First-principles data

Formula, Symmetry, Method, V/N [A^3/atom]
Sr17Cu18AuP18, C2, DFT (r2SCAN), 20.6